Calculated properties

r2SCAN+rVV10 predicts that the band of the symmetric N-H stretch of NH2 bonded to Hf (the higher in wavenumber of 2 such; one mode per cell) at the reacting site before the step N-HfCl(NH2)2* + NH3 → N-Hf(NH2)3* + HCl (earlier: HfCl4 binds at N-H and loses Cl as HCl, then NH3 replaces the grafted group's Cl with NH2, releasing HCl (twice)) on β-Si3N4(0001) with surface densities of 6.0 nm⁻² for NH2 and 6.0 nm⁻² for NH (supercell cross-section 1.5 nm²) has a mean length of the stretching bonds of 1.012 Å and a Cartesian force constant between the bond's two atoms (along the bond) of 41.7 eV/Å². GGA-PBEsol gives the band of the C-H stretch of CH bonded to two C and Ru (the higher in wavenumber of 2 such; 5 modes per cell) at the reacting site after the step RuCp2 → Ru(C5H5)* + C5H5* on clean Ru(0001) surface (supercell cross-section 1.0 nm²) (remark: the product may have lower forms) a mean length of the stretching bonds of 1.090 Å. GGA-PBEsol predicts that the band of the Si-O stretch of OH bonded to Si (mixed with the motion of the slab's own bonds; bend of OH bonded to Si; the 2nd highest in wavenumber of 3 such; 2 modes per cell) at the reacting site after the step O-H* + HfCl4 → O-HfCl3* + HCl on α-quartz SiO2(10-10) surface with 7.6 vicinal silanols/nm² (supercell cross-section 1.3 nm²) (remark: the product may have lower forms) has a mean length of the stretching bonds of 1.638 Å. r2SCAN+rVV10 gives the band of the Si-H stretch of SiH bonded to three Mo (one mode per cell) at the reacting site after the step SiH4 → SiH3* + H* on clean Mo(110) surface (supercell cross-section 1.1 nm²) (remark: the product may have lower forms) a mean length of the stretching bonds of 1.484 Å and a Cartesian force constant between the bond's two atoms (along the bond) of 16.8 eV/Å². r2SCAN+rVV10 predicts that the band of the antisymmetric Mo-Cl stretch of Cl bonded to Co and Mo (one mode per cell) at the reacting site after the step MoCl5 → MoCl4* + Cl* on clean Co(0001) surface (supercell cross-section 0.8 nm²) (remark: the product may have lower forms) has a mean length of the stretching bonds of 2.410 Å, a Cartesian force constant between the bond's two atoms (along the bond) of 6.6 eV/Å² and a share of the named motion in the band of 73 %. rev-vdW-DF2 predicts that the band of the Ir-O stretch of O bonded to C and Ir (one mode per cell) at the reacting site before the step OMe* + H* → MeOH (earlier: MeOH dissociates at a bond to H) on clean Ir(111) surface (supercell cross-section 1.0 nm²) has a mean length of the stretching bonds of 1.978 Å. GGA-PBEsol predicts that the band of the Si-H stretch of SiH2 bonded to Cl and Ge (the lower in wavenumber of 2 such; one mode per cell) at the reacting site after the step SiH2Cl2(g) → SiH2Cl* + Cl* (at two bonded surface atoms (bare Si and bare Ge)) on otherwise H-passivated (110) surface of Si (supercell cross-section 1.3 nm²) (remark: the product may have lower forms) has a mean length of the stretching bonds of 1.499 Å. GGA-PBEsol gives the band of the symmetric C-H stretch of CH3 bonded to C (one mode per cell) at the reacting site before the step O-H* + O-ZnEt* → (O)2Zn* + C2H6 (earlier: ZnEt2 binds at O-H and loses Et as C2H6) on amorphous InGaZnO4 with 6.9 OH per nm² (1.2 nm² cell) (remark: one small patch, and a learned potential made the glass) a mean length of the stretching bonds of 1.106 Å. GGA-PBEsol predicts that the band of the O-H stretch of OH bonded to three Al (one mode per cell) at the reacting site after the step O-H* + HfCl4 → O-HfCl3* + HCl on α-Al2O3(1-102) (hydroxylated, terminal OH: 4.1 nm⁻², bridging OH: 4.1 nm⁻²) (supercell cross-section 1.2 nm²) (remark: the product may have lower forms) has a mean length of the stretching bonds of 0.975 Å. GGA-PBEsol gives the band of the Si-O stretch of O bonded to Si and two Y (one mode per cell) at the reacting site after the step O-H* + SiMe3(NMe2) → O-SiMe3* + HNMe2 on hydroxylated bixbyite Y2O3(111) surface with 3.1 bridging OH/nm² (supercell cross-section 1.9 nm²) (remark: the product may have lower forms) a mean length of the stretching bonds of 1.639 Å. rev-vdW-DF2 gives the band of the Mo-O stretch of O bonded to Mo (one mode per cell) at the reacting site after the step O-H* + MoO2Cl2 → O-MoO2Cl* + HCl on hydroxylated hexagonal La2O3(0001) at a coverage of 10.0 OH per nm² (supercell cross-section 1.2 nm²) (remark: one of several forms of this termination; the product may have lower forms) a mean length of the stretching bonds of 1.712 Å. rev-vdW-DF2 gives the band of the symmetric C-H stretch of CH3 bonded to N (2 modes per cell) at the reacting site after the step SiMe3(NMe2) → SiMe3* + NMe2* on Ga2O3(010) (β phase, clean surface) (supercell cross-section 1.4 nm²) (remark: the product may have lower forms) a mean length of the stretching bonds of 1.104 Å.